Relaxed structures from a DFT study of interstitial H near the interface of SiO2 on GaN(1-100)

They can include metastable forms and reference structures, such as a clean host or a free molecule. Learned potentials proposed many of the starting structures, and made any amorphous part.

A periodic cell (Ga160H9N160O140Si70, net moment 1 μB), relaxed in HSE06:
539
Lattice="12.7344 10.3688 0 -12.7344 10.3688 0 -0.7418 0.9081 25.2844" pbc="T T T"
N -1.838 4.708 0.415
N -1.84 15.076 0.421
Ga -1.827 2.734 0.596
Ga 1.393 8.045 0.624
N -1.883 9.895 0.649
N -11.27 10.047 0.604
N 1.467 10.034 0.61
Ga -1.829 13.103 0.597
N 4.575 15.204 0.631
Ga 1.395 18.424 0.604
Ga 1.406 2.806 0.698
N -5.02 4.613 0.696
N 1.401 4.757 0.683
N 4.582 4.85 0.665
Ga -1.802 7.941 0.652
Ga -5.003 8.022 0.687
Ga 7.741 8.023 0.705
N 10.854 9.894 0.656
Ga 1.406 13.162 0.683
N -5.019 14.987 0.71
N 1.396 15.117 0.668
Ga -1.799 18.308 0.657
Ga -8.184 8.058 0.795
Ga 4.555 8.068 0.829
N -8.112 10.016 0.826
N 4.625 10.019 0.838
Ga 4.595 13.247 0.805
Ga -8.138 13.26 0.816
N -5.039 9.992 0.902
N 7.701 9.992 0.91
Ga -5.003 13.072 0.943
Ga 7.733 13.068 0.938
Ga -0.213 0.246 1.501
Ga -3.397 5.367 1.538
Ga -0.252 5.429 1.473
Ga -0.214 10.611 1.497
Ga -3.394 15.737 1.55
Ga -0.25 15.797 1.47
N -0.222 2.195 1.578
Ga -6.564 5.427 1.649
Ga 2.969 5.487 1.614
N -3.399 7.316 1.612
N -0.19 7.381 1.593
N -0.222 12.561 1.573
Ga 2.968 15.851 1.591
N -3.388 17.685 1.632
N -0.18 17.75 1.587
Ga 6.179 5.433 1.673
N -6.579 7.371 1.679
N 2.922 7.428 1.687
N 6.167 7.376 1.7
Ga -3.391 10.588 1.718
Ga 9.349 10.586 1.727
Ga -9.745 10.657 1.692
Ga 2.988 10.655 1.697
N -3.331 12.532 1.725
N 9.405 12.53 1.723
N -9.75 12.608 1.69
N 2.982 12.604 1.684
N 2.921 17.794 1.667
Ga -6.588 10.641 1.835
Ga 6.152 10.642 1.842
N -6.619 12.58 1.838
N 6.116 12.579 1.833
N -0.23 15.16 3.348
Ga -0.226 2.827 3.418
N -3.392 4.777 3.411
N -0.232 4.789 3.351
N 2.972 4.814 3.448
Ga -3.396 7.974 3.448
Ga -0.208 8.011 3.423
N -0.209 9.976 3.374
Ga -0.224 13.197 3.412
N -3.388 15.149 3.422
N 2.971 15.182 3.431
Ga -0.202 18.379 3.424
N -0.207 20.344 3.376
Ga -3.366 2.825 3.518
Ga 2.967 2.858 3.509
Ga -9.793 8.028 3.496
Ga -6.582 8.002 3.516
Ga 2.943 8.03 3.511
Ga 6.163 8.005 3.534
Ga 9.351 7.975 3.471
N -3.391 9.933 3.516
N 9.35 9.932 3.529
N -9.768 9.986 3.497
N 2.968 9.987 3.504
Ga -3.366 13.197 3.52
Ga 2.967 13.226 3.502
N -6.578 15.174 3.508
N 6.15 15.173 3.489
N -6.589 9.951 3.605
N 6.15 9.954 3.614
Ga -6.584 13.224 3.612
Ga 6.149 13.224 3.606
Ga -1.797 5.42 4.337
Ga 1.349 5.432 4.342
Ga -1.789 15.793 4.345
Ga 1.352 15.801 4.336
N -1.776 2.181 4.407
N 1.356 2.208 4.379
Ga -4.97 5.423 4.385
Ga 4.549 5.446 4.41
N -8.197 7.39 4.419
N -4.979 7.368 4.41
N -1.794 7.37 4.361
N 1.353 7.384 4.407
N 4.545 7.391 4.428
N 7.766 7.37 4.431
Ga -11.381 10.621 4.368
Ga -4.969 10.6 4.448
Ga -1.779 10.599 4.367
Ga 1.352 10.622 4.368
Ga 10.962 10.593 4.381
N -4.96 12.56 4.45
N -1.775 12.556 4.404
N 1.356 12.579 4.375
N 7.774 12.558 4.447
Ga -4.964 15.795 4.401
Ga 4.546 15.813 4.397
N -1.776 17.742 4.389
N 1.357 17.752 4.408
Ga -8.195 10.619 4.455
Ga 4.542 10.62 4.46
Ga 7.77 10.599 4.459
N -8.197 12.574 4.46
N 4.537 12.575 4.455
Ga -1.8 2.827 6.232
Ga 1.361 2.837 6.217
N -4.981 4.784 6.226
N -1.81 4.782 6.188
N 1.361 4.793 6.192
N 4.56 4.798 6.245
Ga -4.99 8.011 6.246
Ga -1.809 8.012 6.193
Ga 1.366 8.02 6.239
N -11.365 9.975 6.207
N -1.8 9.968 6.203
N 1.365 9.977 6.208
N 10.948 9.963 6.223
Ga -1.8 13.205 6.229
Ga 1.362 13.209 6.213
N -4.975 15.158 6.241
N -1.801 15.161 6.198
N 1.364 15.164 6.188
N 4.557 15.164 6.234
Ga -1.781 18.378 6.234
Ga 1.372 18.388 6.243
Ga -8.191 8.019 6.261
Ga 4.55 8.019 6.268
Ga 7.756 8.011 6.27
N -8.19 9.97 6.269
N -4.985 9.963 6.268
N 4.548 9.97 6.275
N 7.755 9.962 6.283
Ga -8.183 13.213 6.276
Ga -4.972 13.204 6.273
Ga 4.552 13.211 6.271
Ga 7.762 13.199 6.271
N -0.218 2.19 7.146
Ga -3.387 5.42 7.144
Ga -0.23 5.424 7.129
Ga 2.95 5.436 7.136
N -3.385 7.373 7.138
N -0.235 7.375 7.13
Ga -3.381 10.609 7.146
Ga -0.222 10.617 7.127
N -9.786 12.566 7.146
N -0.22 12.57 7.142
N 2.949 12.565 7.141
Ga -0.217 15.799 7.14
Ga 2.951 15.802 7.133
Ga 6.16 15.793 7.15
Ga -0.205 20.973 7.148
N -6.593 7.376 7.163
N 2.956 7.388 7.187
N 6.147 7.38 7.184
Ga -9.787 10.611 7.157
Ga -6.588 10.609 7.159
Ga 2.948 10.609 7.157
Ga 6.147 10.604 7.173
Ga 9.361 10.603 7.16
N -6.574 12.568 7.168
N -3.381 12.566 7.18
N 6.158 12.562 7.167
N 9.352 12.559 7.179
Ga -6.572 15.798 7.162
Ga -3.379 15.792 7.157
N -3.369 17.744 7.164
N -0.197 17.749 7.194
N 2.952 17.755 7.195
N -0.235 9.977 8.95
Ga -0.23 2.832 8.969
N -3.394 4.78 8.987
N -0.238 4.785 8.973
N 2.956 4.797 8.969
Ga -6.6 8.013 9.002
Ga -3.392 8.017 8.967
Ga -0.253 8.028 8.95
Ga 2.953 8.024 9.042
Ga 6.139 8.01 9.03
N -9.775 9.97 8.984
N -6.595 9.965 8.98
N -3.398 9.974 8.975
N 2.953 9.97 8.987
N 6.141 9.959 8.998
N 9.352 9.969 8.993
Ga -9.774 13.208 8.967
Ga -6.573 13.212 8.997
Ga -3.397 13.206 9.019
Ga -0.232 13.213 8.967
Ga 2.964 13.205 8.963
Ga 6.159 13.2 8.997
Ga 9.336 13.198 9.017
N -6.569 15.166 9.004
N -3.383 15.156 9
N -0.222 15.167 8.983
N 2.958 15.161 8.964
N 6.165 15.154 8.989
Ga -3.364 18.383 8.995
Ga -0.172 18.384 9.044
N -0.197 20.333 8.978
Ga 2.96 18.391 9.05
N 1.362 12.563 9.839
N -1.804 2.196 9.927
N 1.366 2.183 9.855
Ga -4.974 5.4 9.934
Ga -1.818 5.413 9.933
Ga 4.549 5.443 9.892
Ga 1.356 5.45 9.876
N -4.983 7.354 9.856
N -1.811 7.369 9.916
N 1.311 7.39 9.876
N 7.766 7.359 9.884
Ga -11.35 10.585 9.924
Ga -8.185 10.595 9.906
Ga -5.004 10.624 9.87
Ga -1.805 10.615 9.889
Ga 1.353 10.607 9.878
Ga 4.544 10.573 9.926
Ga 7.737 10.615 9.884
Ga 10.955 10.607 9.895
N 4.56 12.538 9.873
N -8.172 12.558 9.872
N -1.805 12.575 9.932
Ga -4.967 15.773 9.944
Ga -1.802 15.783 9.948
Ga 1.374 15.815 9.901
Ga 4.557 15.8 9.877
N -1.77 17.735 9.94
N -8.187 7.383 9.98
N 4.54 7.392 10.021
N -4.998 12.581 9.954
N 7.736 12.572 9.952
N 1.407 17.762 10.066
Ga 1.378 2.884 11.63
Ga -4.972 8.028 11.642
Ga 1.374 13.218 11.631
N 4.568 4.812 11.697
N 1.375 4.856 11.704
Ga -1.821 8.004 11.74
Ga 1.266 8.028 11.722
Ga 7.803 8.027 11.674
N -11.331 9.931 11.74
N -8.197 9.954 11.723
N -5.02 9.975 11.668
N -1.812 9.952 11.699
N 1.325 9.969 11.684
N 7.733 9.972 11.688
N 10.977 9.954 11.705
Ga -8.182 13.221 11.672
Ga 4.546 13.188 11.675
N 4.562 15.15 11.678
N 1.371 15.184 11.707
Ga -1.792 2.85 11.759
N -4.953 4.768 11.795
N -1.836 4.794 11.786
Ga -8.153 8.018 11.845
N 4.537 9.933 11.759
Ga -5.02 13.201 11.818
Ga -1.797 13.219 11.771
Ga 7.709 13.195 11.813
N -4.935 15.143 11.805
N -1.82 15.167 11.802
Ga -1.734 18.376 11.757
Ga 4.616 8.006 11.924
Ga 1.437 18.38 11.993
N 2.939 12.548 12.521
N -9.789 12.597 12.514
N -0.166 2.149 12.6
N -6.484 7.321 12.611
N -3.429 7.409 12.645
Ga -3.419 10.578 12.585
Ga 9.353 10.59 12.566
N -3.397 12.512 12.637
N -0.173 12.517 12.608
N 9.343 12.518 12.624
N -3.354 17.801 12.646
Ga -0.216 5.376 12.721
Ga 2.998 5.417 12.694
N 6.312 7.321 12.695
Ga -6.602 10.543 12.663
Ga -0.232 10.547 12.668
Ga 6.144 10.53 12.693
Ga -9.768 10.614 12.708
Ga 2.916 10.557 12.697
N -6.644 12.508 12.733
N 6.092 12.493 12.731
Ga -6.566 15.739 12.669
Ga -0.196 15.729 12.739
Ga 6.144 15.73 12.656
Ga 2.988 15.765 12.651
Ga -0.18 20.918 12.676
Ga -3.397 5.427 12.813
N -0.295 7.327 12.841
Ga -3.376 15.819 12.815
N -0.194 17.686 12.887
N 3.117 17.722 13.102
N 3.519 7.217 13.508
H 2.646 7.744 13.487
H -3.363 12.783 13.62
H 9.379 12.78 13.609
O 2.878 14.784 14.139
Si 0.026 2.762 14.231
O -0.197 4.341 14.223
O 2.82 4.426 14.168
O -6.626 9.53 14.181
O 6.174 9.524 14.221
O -0.228 9.607 14.235
O -3.551 9.762 14.179
O 9.307 9.806 14.176
H 2.829 10.12 14.165
H -9.835 10.277 14.19
Si 0.034 13.126 14.239
Si -9.865 13.214 14.162
Si 2.885 13.201 14.155
O -0.18 14.707 14.245
O -6.797 14.772 14.188
O 5.98 14.757 14.185
Si -3.383 18.584 14.242
O -0.142 19.979 14.246
Si -6.346 7.961 14.253
Si 6.537 7.973 14.334
Si -3.5 8.17 14.251
Si -7 13.199 14.337
Si 5.749 13.188 14.336
Si -0.568 8.065 14.464
Si -0.488 18.442 14.496
O -3.314 5.006 14.595
O -3.324 15.408 14.59
O 1.486 2.272 14.771
O 1.498 12.649 14.78
O -8.484 12.71 14.816
O 4.263 12.693 14.812
O -7.503 7.074 14.947
O -4.89 7.602 14.89
O -2.105 7.739 14.925
O 8.007 7.659 14.93
Si 3.653 17.836 14.882
O -2.021 18.116 14.929
O -1.09 12.303 15.048
O -1.089 1.936 15.055
Si 4.022 7.3 15.223
O 5.601 7.038 15.255
O -6.096 12.538 15.464
O 6.647 12.5 15.453
O 0.234 7.361 15.683
O -9.04 8.9 15.68
O 0.254 17.755 15.745
O 2.89 16.787 15.838
O 3.875 8.791 15.866
O 3.212 6.245 16.106
Si -3.398 4.69 16.17
Si -3.427 15.091 16.161
O -4.892 14.539 16.536
O 7.888 14.464 16.55
Si -1.358 2.3 16.602
O -2.347 3.543 16.608
Si -1.406 12.678 16.582
O -2.418 13.898 16.564
Si 7.276 13.017 16.839
Si -5.522 13.108 16.858
O 8.295 11.816 17.099
O -3.156 5.867 17.247
O -4.543 11.9 17.21
O 0.043 2.724 17.275
Si 0.168 7.525 17.313
Si -8.827 9.149 17.285
O -0.032 13.13 17.281
O -3.144 16.24 17.256
O -2.002 11.404 17.368
O 10.805 11.4 17.422
Si 0.132 17.923 17.367
Si 3.969 9.128 17.454
Si 2.82 16.761 17.467
O 0.485 9.091 17.554
O -9.937 10.272 17.648
O 0.407 19.497 17.605
Si 2.894 6.361 17.694
O 2.85 10.264 17.722
O 1.304 6.527 17.899
O 1.279 16.925 17.927
O -9.081 7.69 17.959
O -7.441 9.623 17.999
O -1.195 7.212 18.101
O 6.328 13.187 18.117
O -6.518 13.358 18.091
O 3.455 15.445 18.149
O 3.651 7.706 18.182
O 5.347 9.609 18.154
Si 9.381 11.441 18.192
Si -3.383 11.491 18.207
O -1.226 17.598 18.155
O 3.494 5.091 18.465
Si -11.284 9.964 18.491
Si 1.459 9.952 18.495
Si -2.583 6.545 18.59
Si -2.608 16.903 18.618
Si 0.432 2.481 18.822
O 9.02 10.045 18.838
O -3.712 10.085 18.842
Si 0.438 12.856 18.799
O 0.77 11.298 18.995
O -3.716 7.57 19.096
O -11.927 11.308 19.064
O 1.71 13.752 19.055
O -3.757 17.907 19.138
O 1.655 3.42 19.162
O 9.418 12.614 19.309
O -3.253 12.66 19.316
Si 3.123 14.392 19.344
Si 3.101 3.933 19.525
O -8.591 13.083 19.524
O 4.207 13.22 19.47
Si -7.073 9.842 19.59
Si -6.992 12.908 19.561
Si 5.774 12.893 19.593
O 1.829 9.021 19.737
O 1.874 19.363 19.686
O -0.783 2.928 19.763
Si -4.156 8.919 19.839
Si 5.656 9.809 19.755
O -6.616 11.372 19.825
O -0.711 13.301 19.824
O -2.286 5.634 19.922
Si 8.591 8.905 19.878
O -2.311 15.974 19.935
O -5.775 8.953 20.028
O 5.999 11.361 20.013
O 6.99 8.971 20.164
Si -2.15 2.409 20.422
Si -2.097 12.779 20.445
O -8.391 9.59 20.518
O 4.334 9.436 20.635
Si -9.78 8.801 20.849
O -6.33 13.775 20.765
O 6.483 13.771 20.757
O 3.052 15.098 20.786
O 3.204 7.125 20.933
Si 2.898 8.698 20.884
O 3.089 4.533 21.014
O -1.842 11.286 20.969
O 10.872 11.306 20.983
O 3.37 17.638 20.963
O -4.564 5.382 21.144
O -3.306 9.103 21.221
O 9.476 9.088 21.233
O -4.585 15.699 21.162
O 5.46 16.127 21.218
Si -2.966 5.115 21.308
O 5.424 5.779 21.254
Si -2.981 15.456 21.326
O -2.657 3.53 21.46
O -2.627 13.881 21.492
Si 6.719 15.157 21.543
Si 3.869 16.248 21.534
Si 3.831 5.823 21.6
Si -6.057 15.154 21.559
O -0.681 8.983 21.794
Si -2.019 9.916 21.803
O -0.639 19.391 21.773
Si -1.993 20.298 21.811
O -10.641 9.201 22.145
O 2.056 9.087 22.194
O -2.39 5.781 22.703
O -2.403 16.143 22.71
Si 0.574 9.267 22.817
Si 0.613 19.693 22.79
O -12.408 10.905 23.116
O 0.326 10.857 23.13
O 3.481 16.141 23.113
O 3.463 5.798 23.181
O -6.028 15.063 23.182
O 6.744 15.054 23.164
O -2.207 10.432 23.315
O 10.544 10.425 23.329
O -4.522 11.049 23.831
O 8.22 11.044 23.837
O -7.307 11.089 23.89
O 5.433 11.071 23.9
O -10.103 11.288 23.856
O 2.636 11.257 23.855
O -4.46 6.625 23.961
O -4.465 16.991 23.964
Si -2.854 6.474 24.103
O -7.106 6.804 24.12
O 5.63 6.829 24.148
Si -2.86 16.84 24.109
O 0.574 18.828 24.147
O 0.53 8.416 24.182
Si -5.824 5.859 24.252
Si -2.99 11.41 24.292
Si 9.752 11.406 24.297
Si 1.103 11.65 24.27
Si -11.635 11.681 24.27
Si -5.834 16.237 24.266
O -2.639 2.599 24.372
O 0.788 2.872 24.378
Si 4.045 6.638 24.411
O -2.29 7.929 24.375
O -2.646 12.971 24.372
O 0.79 13.211 24.37
Si 4.04 16.98 24.366
O -2.285 18.292 24.381
O -9.251 8.09 24.518
O 3.485 8.116 24.549
H -5.723 8.742 24.456
H 7.038 8.739 24.475
Si -5.873 11.547 24.547
Si -8.7 11.688 24.508
Si 4.036 11.669 24.51
O 4.078 13.262 24.55
Si 6.866 11.538 24.551
O -8.648 13.279 24.56
O -5.777 13.117 24.666
O 6.95 13.11 24.662
H 0.695 6.003 25.004
H 0.686 16.361 24.988
